{"compound": "LuThO3Br", "space_group": "No. 129", "method": "optB86b-vdW", "density [g/cm³]": 8.67, "energy above competing phases [meV/atom]": 39}
{"compound": "intermetallic SrPt2Al2", "space_group": "No. 129", "method": "r2SCAN+rVV10", "density [g/cm³]": 9.04, "energy above competing phases [meV/atom]": 9, "cohesive energy [eV/atom]": 5.36, "states at Fermi level [per eV per atom]": 0.48}
{"compound": "lithium silver niobium oxide LiAgNb2O6", "space_group": "No. 146", "method": "r2SCAN+rVV10", "density [g/cm³]": 5.73, "cohesive energy [eV/atom]": 5.99}
{"compound": "Swarts reagent (SbF3)", "space_group": "No. 62", "method": "r2SCAN+D3", "density [g/cm³]": 4.75, "energy above competing phases [meV/atom]": 6, "experiment": "SbF3 (Ama2): density = 4.38 g/cm³"}
{"compound": "zirconium titanium oxide Zr3TiO8", "space_group": "No. 1", "method": "DFT-r2SCAN", "density [g/cm³]": 5.43, "energy above competing phases [meV/atom]": 22, "cohesive energy [eV/atom]": 7.32}
{"compound": "intermetallic MgPdCd", "space_group": "No. 107", "method": "DFT-r2SCAN", "density [g/cm³]": 7.65, "energy above competing phases [meV/atom]": 33, "cohesive energy [eV/atom]": 2.75, "states at Fermi level [per eV per atom]": 0.32}
{"compound": "ScCuCdP2", "space_group": "P3m1", "method": "r2SCAN+rVV10", "density [g/cm³]": 5.13, "energy above competing phases [meV/atom]": 45, "cohesive energy [eV/atom]": 4.07, "states at Fermi level [per eV per atom]": 0.07}
{"compound": "MnCrO4", "space_group": "Cmmm", "method": "DFT-r2SCAN", "density [g/cm³]": 5.08, "energy above competing phases [meV/atom]": 21, "cohesive energy [eV/atom]": 5.09, "states at Fermi level [per eV per atom]": 0.14}
{"compound": "cadmium tin sulfide Cd2SnS4", "space_group": "No. 121", "method": "DFT-r2SCAN", "density [g/cm³]": 4.17, "cohesive energy [eV/atom]": 3.10}
{"compound": "barium lead zirconium oxide Ba2PbZrO6", "space_group": "No. 148", "method": "DFT-r2SCAN", "density [g/cm³]": 7.29, "energy above competing phases [meV/atom]": -5, "cohesive energy [eV/atom]": 5.73}
{"compound": "lithium zinc beryllium nitride Li7Zn6BeN7", "space_group": "No. 146", "method": "DFT-HSE06", "density [g/cm³]": 4.72, "energy above competing phases [meV/atom]": 39}
{"compound": "intermetallic BaSn2Bi", "space_group": "No. 123", "method": "DFT-r2SCAN", "density [g/cm³]": 7.59, "energy above competing phases [meV/atom]": 161, "cohesive energy [eV/atom]": 3.11, "states at Fermi level [per eV per atom]": 0.66}
{"compound": "zirconium iridium hydride Zr5Ir3H", "space_group": "No. 193", "method": "DFT-r2SCAN", "density [g/cm³]": 11.06, "energy above competing phases [meV/atom]": 15, "cohesive energy [eV/atom]": 6.60, "states at Fermi level [per eV per atom]": 0.66}
{"compound": "Si2B3ON5", "space_group": "Cm", "system": "no spin", "method": "DFT-r2SCAN", "density [g/cm³]": 2.24, "cohesive energy [eV/atom]": 6.50}
{"compound": "intermetallic Rh2CoGa", "space_group": "No. 139", "method": "DFT-r2SCAN", "density [g/cm³]": 10.53, "cohesive energy [eV/atom]": 4.98}
{"compound": "barium magnesium germanide BaMgGe", "space_group": "No. 129", "method": "r2SCAN+rVV10", "density [g/cm³]": 4.58, "energy above competing phases [meV/atom]": -102, "cohesive energy [eV/atom]": 3.36, "states at Fermi level [per eV per atom]": 0.08, "experiment": "density = 4.56 g/cm³ (anti-PbFCl type, from cell volume, X-ray)"}
{"compound": "barium molybdenum selenide BaMo3Se3", "space_group": "No. 176", "method": "r2SCAN+rVV10", "density [g/cm³]": 7.06, "energy above competing phases [meV/atom]": 43, "cohesive energy [eV/atom]": 5.03, "states at Fermi level [per eV per atom]": 0.35}
{"compound": "Ta6AuGa", "space_group": "Pm-3", "method": "DFT-PBEsol", "density [g/cm³]": 16.38, "states at Fermi level [per eV per atom]": 1.66}
{"compound": "cesium sodium titanium oxide Cs3NaTiO4", "space_group": "No. 198", "method": "DFT-r2SCAN", "density [g/cm³]": 4.04, "energy above competing phases [meV/atom]": 95, "cohesive energy [eV/atom]": 4.28}
{"compound": "molybdenum aluminum silicide Mo3Al2Si4", "space_group": "No. 21", "method": "DFT-r2SCAN", "density [g/cm³]": 6.03, "energy above competing phases [meV/atom]": 5, "cohesive energy [eV/atom]": 5.18, "states at Fermi level [per eV per atom]": 0.46}
{"compound": "Mg2SbI", "space_group": "No. 122", "method": "r2SCAN+rVV10", "density [g/cm³]": 3.47, "energy above competing phases [meV/atom]": 149, "cohesive energy [eV/atom]": 2.59}
{"compound": "calcium ruthenium hydride Ca2RuH4", "space_group": "No. 139", "method": "DFT-r2SCAN", "density [g/cm³]": 3.47, "energy above competing phases [meV/atom]": 46, "cohesive energy [eV/atom]": 3.39, "states at Fermi level [per eV per atom]": 0.02}
{"compound": "intermetallic Mg4Hg3Pb", "space_group": "No. 229", "method": "DFT-r2SCAN", "density [g/cm³]": 8.60, "energy above competing phases [meV/atom]": 41, "cohesive energy [eV/atom]": 1.54, "states at Fermi level [per eV per atom]": 0.37}
{"compound": "cesium platinum selenide Cs2PtSe2", "space_group": "No. 71", "method": "r2SCAN+rVV10", "density [g/cm³]": 6.52, "energy above competing phases [meV/atom]": -72, "cohesive energy [eV/atom]": 3.70}
{"compound": "indium gallium telluride InGaTe5", "space_group": "No. 82", "method": "r2SCAN+rVV10", "density [g/cm³]": 5.92, "energy above competing phases [meV/atom]": 2, "cohesive energy [eV/atom]": 2.89}
{"compound": "silver germanide Ag5Ge", "space_group": "No. 155", "method": "DFT-r2SCAN", "density [g/cm³]": 9.79, "energy above competing phases [meV/atom]": 90, "cohesive energy [eV/atom]": 2.95, "states at Fermi level [per eV per atom]": 0.30}
{"compound": "PbLaO2Cl", "space_group": "No. 11", "method": "DFT-r2SCAN", "density [g/cm³]": 6.00, "energy above competing phases [meV/atom]": 27, "cohesive energy [eV/atom]": 5.33}
{"compound": "sodium lead fluoride NaPbF3", "space_group": "No. 161", "method": "DFT-PBEsol", "density [g/cm³]": 5.89}
{"compound": "platinum thorium telluride PtThTe", "space_group": "No. 129", "method": "DFT-r2SCAN", "density [g/cm³]": 11.57, "energy above competing phases [meV/atom]": 32, "cohesive energy [eV/atom]": 5.97, "states at Fermi level [per eV per atom]": 0.29}
{"compound": "strontium palladium copper hydride Sr2PdCuH6", "space_group": "No. 225", "method": "DFT-r2SCAN", "density [g/cm³]": 5.39, "energy above competing phases [meV/atom]": 58, "cohesive energy [eV/atom]": 3.03, "states at Fermi level [per eV per atom]": 0.12}
{"compound": "cesium lanthanum sulfide CsLaS2", "space_group": "No. 166", "method": "DFT-r2SCAN", "density [g/cm³]": 4.24, "energy above competing phases [meV/atom]": -143, "cohesive energy [eV/atom]": 4.81}
{"compound": "actinium gallium fluoride AcGaF6", "space_group": "No. 166", "method": "r2SCAN+rVV10", "density [g/cm³]": 6.75, "energy above competing phases [meV/atom]": -4, "cohesive energy [eV/atom]": 5.31}